DFT results

ordered Mg0.25Cd0.25Zn0.5Te (Pm, #6) by PBE => E_f -0.56 eV per atom
As2Ga3P (P3m1, #156) by r²SCAN => E_f -0.47 eV per atom
Cu2LiP2 (I4/mmm, #139) by PBEsol => E_f -0.36 eV per atom
B2CrNi2Ti (P-62m, #189) by PBE => E_f -0.48 eV per atom
AsIn6Sb5 (Cm, #8) by MACE-MPA-0 (machine-learned potential) => E_f -0.13 eV per atom
C5Si4Ti2 (R-3m, #166) by LDA (remark: doubtful: it includes the strain energy of another functional's geometry) => E_f -0.26 eV per atom
ordered SnHf0.5Ti0.5O3 (Fm-3m, #225) by SevenNet-0 (machine-learned potential) => E_f -2.34 eV per atom
ReS2Se2Sn (P3m1, #156) by PBE (remark: doubtful: it includes the strain energy of another functional's geometry) => E_f -0.03 eV per atom